Simulation summary

Task: estimate the CCSD(T)//ωB97X-D3(BJ) result for gaseous VCpF (name: (cyclopentadienyl)fluorovanadium) (remark: not checked against measurements).
Answer: vertical ionization energy 7.47 eV and adiabatic ionization energy 7.29 eV

Task: estimate the transition-state theory on r2SCAN+rVV10 result for Si/W(100) (single adatom) (remark: this method missed its lab check on barriers; the slab's magnetism may be an artefact).
Answer: rate per path of hopping in the easiest direction (25 °C) 1.1e-23 s⁻¹, rate per path of hopping in the easiest direction (100 °C) 1.9e-16 s⁻¹, rate per path of hopping in the easiest direction (250 °C) 3.2e-08 s⁻¹ and rate per path of hopping in the easiest direction (400 °C) 0.0012 s⁻¹

Task: estimate the HSE06 result for Os on Ga's site in zinc-blende GaP (space group F-43m) (net spin 0 μB at charge +1 and 1 μB at charge 0) (remark: such values missed their lab check).
Answer: emission width at 0 K (electron capture at charge +1) 0.15 eV and emission width at 0 K (hole capture at charge 0) 0.15 eV

Q: What does r2SCAN+rVV10 give for the reaction Sn* + 4 F* + 2 HI(g) → Sn vacancy + SnF2I2(g) + 2 HF(g) at a top Sn atom (originally bonded to 6 F) on SnF4(001) surface (periodic surface cell, 1.65 nm² in area) (remark: this method missed its lab check on which materials etch)?
A: The overall reaction energy per atom removed is 3.18 eV.

Q: What does r2SCAN ΔSCF give for an O atom (of a hydroxyl; neighbours Ga at 1.87 Å (which has 4 O), Zn at 2.00 Å (4 O); H at 0.966 Å; 0.97 Å from the defect) at interstitial H (charge +1; as a hydroxyl; nearest metals Ga at 2.4 Å, Zn at 2.6 Å, Ga at 3.2 Å, Zn at 3.4 Å and Zn at 3.6 Å) in non-crystalline Ga-Zn oxide of metal composition Ga:Zn = 1:1 (remark: a learned potential made the glass; includes a lasting rearrangement of the glass; without the cell's charged background, about 0.2 eV higher per unit of positive charge)?
A: The core-level O 1s binding-energy shift (relative to its element's mean in the defect-free film) is 1.58 eV.

Q: What does HSE06 on r2SCAN geometries give for an In atom (neighbours O at 2.06, 2.06, 2.14, 2.25 and 2.26 Å; nearest metal Ga at 2.89 Å; 2.01 Å from the defect) at an O vacancy with one H 3.4 Å away (charge 0; as H on metal; the missing O was bonded to 2 In and 2 Ga; the metals nearest to the vacant site are Ga at 1.9 Å, In at 2.0 Å, Zn at 2.2 Å, Ga at 2.9 Å and Zn at 3.7 Å) in amorphous oxide with a metal composition of In:Ga:Zn = 3:2:1 (remark: a learned potential made the glass; this form is never the stable one in HSE06)?
A: The net s spin on the atom (in its PAW sphere) is 0.014 electrons, the net p spin on the atom (in its PAW sphere) is 0.013 electrons and the net d spin on the atom (in its PAW sphere) is 0.009 electrons.

Task: estimate the LDA result for magnesium and germanium co-doped AlN, rocksalt phase, at 4.17% and 4.17% of the cation sites, respectively (fully relaxed, single Al44Mg2Ge2N48 SQS) (remark: not checked against measurements).
Answer: lattice constant a 4.027 Å

Task: estimate the HSE06-D3//r2SCAN+rVV10 result for SiMe3Cl adsorbed on α-cristobalite SiO2(101) with 4.9 Cl per nm² (coverage 0.61 per nm², intact) (remark: not checked against measurements).
Answer: adsorption energy (negative if bound) -0.41 eV

Q: What does r2SCAN+rVV10//rev-vdW-DF2 give for Mo(s) formation from Mo(PF3)6(g) and 6 (CH3)2NNH2(g) with 12 HCN(g), 6 PH3(g) and 18 HF(g) as by-products (remark: this method missed its lab check, putting depositions too far uphill)?
A: The reaction free energy with each gas at 1 bar (400 °C) is -0.46 eV.

Task: estimate the r2SCAN result for a defect pair of O substituting for P and a P antisite on the In site in zinc-blende InP (space group F-43m) (charge +3, C3v symmetry, local vibrational mode: the 2nd highest of 5 found about its light atoms, 2-fold degenerate).
Answer: share of the mode's kinetic energy (on the defect's P) 0.65, share of the mode's kinetic energy (on the defect's O) 0.08, share of the mode's kinetic energy (on a P 2.28 Å from the defect's P, the highest in share of 3 such) 0.08, share of the mode's kinetic energy (on a P 2.28 Å from the defect's P, the 2nd highest in share of 3 such) 0.08 and share of the mode's kinetic energy (on a P 2.28 Å from the defect's P, the 3rd highest in share of 3 such) 0.08

Q: What does LDA give for zinc blende GaN co-doped with 4.17% Zn and 4.17% Ge on the cation sites (fully relaxed, single Ga44Zn2Ge2N48 SQS) (remark: not checked against measurements)?
A: The energy relative to the wurtzite phase is 16.2 meV per formula unit.

Task: estimate the ωB97M-V/SMD//B3LYP-D4 result for the aqueous oxidation of the Ge-Ge bond of GeH3-GeH3 (a cluster model of germanium) by peracetic acid with HF (+3 explicit H2O, [preassociated etchant] = 1 M, one-step oxidation) (remark: this method missed its lab check).
Answer: Gibbs energy of the reactant complex relative to the separated reactants (25 °C) 27.0 kJ/mol and Gibbs energy of the product complex relative to the separated reactants (25 °C) -341.3 kJ/mol

Task: estimate the r2SCAN with a full core hole result for an O atom (neighbours Ga at 1.90 Å (which has 4 O), Zn at 1.91 Å (4 O), In at 2.13 Å (6 O), Ga at 2.25 Å (5 O)) in amorphous oxide with a metal composition of In:Ga:Zn = 5:1:3 (defect-free, melt-quenched sample 6, broadened by 1 eV, energy scale aligned to the experimental peak of ZnO) (remark: not checked against measurements; a learned potential made the glass).
Answer: peak cross-section of the O K-edge absorption (1st of 2 peaks) 0.96 Mb and peak cross-section of the O K-edge absorption (2nd of 2 peaks) 1.21 Mb

Task: estimate the r2SCAN result for Cl on O's site in amorphous In-Ga-Zn oxide (In:Ga:Zn = 5:1:6) (mean over sites) (remark: a learned potential made the glass; not checked against measurements; a lower hop is often missed; one hop doesn't show how mobile it is; the sites that gave a value needn't be typical).
Answer: lowest single-hop barrier (charge +1, Cl moves to another place) 1.50 eV

Task: estimate the DD-PBE0 on HSE06 geometries result for a defect pair of Sc substituting for Si and Ti substituting for Si in 4H-SiC (space group P6_3mc) (4H polytype, charge 0, spin 1/2, on the quasi-cubic site of Si and the quasi-cubic site of Si, about C1 symmetry, nucleus: Ti with 4 C at 1.93 to 2.02 Å, part of the defect, 5.13 Å from the atom with the most spin) (remark: not checked against measurements).
Answer: quadrupole coupling eQVzz/h of ⁴⁷Ti -17.5 MHz

Task: estimate the r2SCAN result for an O atom (bonded to 2 In and 2 Ga; 3.18 Å from the defect) at an O vacancy holding one H (charge +1; as H on metal; the missing O was bonded to 2 Ga and 1 Zn; nearest metals Ga at 1.8 Å, Ga at 1.9 Å, Zn at 2.2 Å, Ga at 2.9 Å and Zn at 3.4 Å) in amorphous oxide with a metal composition of In:Ga:Zn = 1:3:2 (remark: not checked against measurements; a learned potential made the glass; without the cell's charged background, about 0.2 eV higher per unit of positive charge; with the core hole its sign may differ).
Answer: initial-state O 1s binding-energy shift (relative to its element's mean in the defect-free film) 0.50 eV and initial-state O 1s binding-energy shift (relative to the same atom without the defect) 0.11 eV

Task: estimate the r2SCAN result for an ordered alloy with Cd substituting for 1 of 16 Ru atoms in Ru (space group P6_3/mmc) (charge-neutral Ru15Cd cell with P-6m2 symmetry, under [0001] uniaxial tensile stress, remaining stresses zero) (remark: run without spin, though a magnetic state lies lower at the highest stress).
Answer: transverse strain (perpendicular to the load and to [2-1-10], at 1% tensile strain) -0.2 %, transverse strain (perpendicular to the load and to [2-1-10], at 2.5% tensile strain) -0.6 %, transverse strain (perpendicular to the load and to [2-1-10], at 5% tensile strain) -1.1 %, transverse strain (perpendicular to the load and to [2-1-10], at 7.5% tensile strain) -1.5 %, transverse strain (perpendicular to the load and to [2-1-10], at 10% tensile strain) -2.0 % and transverse strain (perpendicular to the load and to [2-1-10], at 12.5% tensile strain) -2.4 %

Task: estimate the r2SCAN result for a Zn atom (bonded to 4 O; 3.53 Å from the defect) (the higher in shift of 2 such) at an O vacancy (charge 0; the missing O was bonded to 3 In; nearest metals In at 1.9 Å, In at 2.0 Å, In at 2.6 Å, Ga at 2.7 Å and Ga at 3.2 Å) in amorphous oxide with a metal composition of In:Ga:Zn = 2:1:3 (remark: not checked against measurements; a learned potential made the glass; with the core hole its sign may differ).
Answer: initial-state Zn 1s binding-energy shift (relative to its element's mean in the defect-free film) 0.27 eV and initial-state Zn 1s binding-energy shift (relative to the same atom without the defect) 0.07 eV

Task: estimate the optB88-vdW//rev-vdW-DF2 result for the reaction N2H4* → NH2NH* + H* on Ir(111) precovered with 7.8 Cl per nm² (1.03 nm² cell) (remark: the same calculation in rev-vdW-DF2 missed its lab check on clean surfaces' barriers; the barrier may be too high, as the path starts above the reactants' lowest state; the layer rearranges into a higher form than its reference, and a lower one may exist; the search may have missed a lower arrangement of the layer; any barrier to entering the layer is left out).
Answer: energy of the transition state relative to the gas-phase reactant -0.53 eV

Q: What does r2SCAN+rVV10 give for the reaction P(SiH3)3(g) → P(SiH3)2* + SiH3* (dissociative adsorption) at neighbouring atoms of two dimers in one row (bare Si and bare Si) on Si(001)-(2×1) with all other surface sites capped by H (slab model with a 2.36 nm² lateral cell)?
A: The P-Si distance at the transition state (a bond that the reaction forms) is 2.30 Å, the Si-Si distance at the transition state (a bond that the reaction forms) is 2.75 Å, the P-Si distance at the transition state (a bond that the reaction breaks) is 2.38 Å and the lower bound on the transition state's imaginary frequency is 64 cm-1.

Task: estimate the LC-ωPBE-D3(BJ)/SMD//B3LYP-D4 with no outer waters result for the aqueous conversion of [Co(C3H4N2)2(H2O)4]³⁺ (octahedral, singlet, ligand bound by 2 ring N, protonated at ring N ×2) to [Co(C3H4N2)2(H2O)4]³⁺ (octahedral, quintet, ligand bound by 2 ring N, protonated at ring N ×2) (ligand, in any protonation state: imidazole) (remark: not checked against measurements).
Answer: standard Gibbs energy change at 25 °C 54.6 kJ/mol

Task: estimate the r2SCAN+rVV10 result for the ligand transfer F* + SiCl(CH3)3 → Cl* + SiF(CH3)3, which hands Cl to a top Zn atom (originally bonded to 5 F) on ZnF2(110) surface (periodic surface cell, 1.65 nm² in area).
Answer: Cl-Zn distance at the transition state (a bond that the reaction forms) 2.31 Å, Si-F distance at the transition state (a bond that the reaction forms) 2.20 Å, Si-Cl distance at the transition state (a bond that the reaction breaks) 2.42 Å and lower bound on the transition state's imaginary frequency 138 cm-1

Q: What does optB86b-vdW on r2SCAN geometries give for K solute in tetragonal NbAl3 (space group I4/mmm) (chemical potentials bounded by the elemental phases or spontaneous vacancy formation, competing compounds not considered) (remark: the same calculation in r2SCAN missed its lab check; this route is in doubt)?
A: The equilibrium activation energy of diffusion by Al vacancies, from its most stable site (Nb-rich) is 3.06 eV and the equilibrium activation energy of diffusion by Al vacancies, from its most stable site (Al-rich) is 5.32 eV.

Q: What does r2SCAN+rVV10 on r2SCAN geometries give for an Al atom inserted into amorphous MgAl2O4 (in charge state 0, mean value across supercells) (remark: not checked against measurements; a learned potential made the glass; a lower path may be missing)?
A: The barrier to migrate 10 Å from its lowest site is 2.07 eV.

Task: estimate the optB88-vdW//rev-vdW-DF2 result for the reaction Ni(tmeda)Cl2(g) + H2O(g) → Ni(s) + tmeda(g) + 1/2 O2(g) + 2 HCl(g) (tmeda: tetramethylethylenediamine) (remark: this method missed its lab check, putting depositions too far uphill).
Answer: electronic reaction energy 3.22 eV, reaction free energy with each gas at 1 bar (200 °C) 1.79 eV, reaction free energy with each gas at 1 bar (300 °C) 1.55 eV and reaction free energy with each gas at 1 bar (400 °C) 1.32 eV

Task: estimate the transition-state theory with Eckart tunneling on ωB97M-V//ωB97X-D3(BJ) result for the gas-phase protolysis WO(CH3O)3Cl + CH3OH → WO(CH3O)4 + HCl (remark: this method missed its lab check on rates).
Answer: log10 of the reaction probability per collision (100 °C, high-pressure limit) -5.8, log10 of the reaction probability per collision (200 °C, high-pressure limit) -5.8, log10 of the reaction probability per collision (300 °C, high-pressure limit) -5.9 and log10 of the reaction probability per collision (400 °C, high-pressure limit) -5.8

Task: estimate the r2SCAN result for La substituting for Ti in cubic TiC (space group Fm-3m) (remark: not checked against measurements).
Answer: solution energy (against bulk La and bulk Ti) 7.50 eV

Q: What does RPBE//r2SCAN+rVV10 give for the reaction O-Zr(NMe2)3* + H2O → O-Zr(NMe2)2(OH)* + HNMe2 (co-reactant's ligand exchange; following O-H* + Zr(NMe2)4 → O-Zr(NMe2)3* + HNMe2; the grafted Zr is bonded to two O of the surface) on hydroxylated monoclinic HfO2(-111), with 2.3 terminal OH and 2.3 bridging OH per nm² (1.31 nm² cell) (remark: r2SCAN+rVV10 missed its lab check on barriers; the barrier may be largely the molecule's release from another site)?
A: The activation barrier (from the adsorbed state) is 1.20 eV, the transition-state energy (relative to the separated reactants) is 0.59 eV and the reverse barrier (from the adsorbed products) is 1.11 eV.

Task: estimate the r2SCAN result for a Zn atom (bonded to 4 O; 3.74 Å from the defect) at an O vacancy (charge +2; the missing O was bonded to 1 In and 2 Ga; nearest metals Ga at 2.1 Å, Ga at 2.2 Å, In at 2.8 Å, In at 3.4 Å and In at 3.5 Å) in amorphous oxide with a metal composition of In:Ga:Zn = 3:1:1 (remark: not checked against measurements; a learned potential made the glass; without the cell's charged background, about 0.2 eV higher per unit of positive charge; with the core hole its sign may differ).
Answer: initial-state Zn 1s binding-energy shift (relative to its element's mean in the defect-free film) -0.13 eV and initial-state Zn 1s binding-energy shift (relative to the same atom without the defect) 0.12 eV

Task: estimate the ωB97M-V/SMD//B3LYP-D4 with 12 explicit outer waters result for aqueous [Fe(C5H11NO2S)(OH)(H2O)4]²⁺ (octahedral, sextet, ligand bound by 1 carboxyl O, protonated at amine N; ligand, in any protonation state: L-methioninate).
Answer: total intrinsic atomic orbital charge on the outer waters 0.55 e

Task: estimate the LDA + Kubo-Greenwood on PBEsol geometries result for anti-site disordering in cubic Ni3Al (space group Pm-3m) (Bragg–Williams S = 0.49 (1 perfect order, 0 complete disorder), ferromagnetic initial moments, no thermal vibrations, orientationally averaged, spin-up and spin-down channels conducting in parallel) (remark: not checked against measurements; spin mixing could raise it; spin-orbit coupling, which is left out, would probably raise it; any ferromagnetism of this host is weak, and may not be real).
Answer: residual resistivity 65.1 μΩ cm

Q: What does HSE06 give for Mo substituting for Sn in rutile SnO2 (charge 0, spin 1, about C2h symmetry, nucleus: Sn with 6 O at 2.05 to 2.07 Å, 3.72 Å from the atom with the most spin, mean of 2 alike)?
A: The net spin on the atom (in its Voronoi cell) is 0.003 electrons, the net s spin on the atom (in its PAW sphere) is 0.003 electrons, the net p spin on the atom (in its PAW sphere) is 0.001 electrons and the net d spin on the atom (in its PAW sphere) is 0.001 electrons.